Computed values

- Cd2AsI (space group R-3m), (10-10) in-plane biaxial strain of -2%: PET-OMat-S (machine-learned potential) strain energy Es 3.476 meV/atom, average in-plane stress (tensile positive) -1.085 GPa
- WMoSeTe3 (space group P3m1), (0001) in-plane biaxial strain of -0.8%: rev-vdW-DF2 strain energy Es 1.709 meV/atom, average in-plane stress (tensile positive) -1.372 GPa
- FeNiB2 (space group P2_1/m), +0.8% [001] uniaxial strain: PET-OMat-S (machine-learned potential) strain energy Es 0.371 meV/atom, stress along the uniaxial loading direction (positive for tension) 1.893 GPa
- cubic SrTiO3, (111) in-plane biaxial strain of -2%: PET-OMAD-S (machine-learned potential) strain energy Es 10.89 meV/atom, average in-plane stress (tensile positive) -7.639 GPa
- Mg2AsI (space group P3m1), -2.25% biaxial strain in (10-10), no Poisson relaxation: PBEsol strain energy Es 9.770 meV/atom, average in-plane stress (tensile positive) -2.651 GPa
- Pt4GeSi3 (space group Pm), (100) in-plane biaxial strain of -1.2%: SevenNet-l3i5 (machine-learned potential) strain energy Es 2.056 meV/atom, average in-plane stress (tensile positive) -1.706 GPa
- Sn2S3Se (space group Imm2), +2.4% uniaxial strain along [100], other dimensions held: r2SCAN strain energy Es 3.566 meV/atom, stress along the uniaxial loading direction (positive for tension) 1.970 GPa
- MgCdHF3 (space group Cmcm), (001) in-plane biaxial strain of +0.5%: PBEsol strain energy Es 0.045 meV/atom, average in-plane stress (tensile positive) 0.495 GPa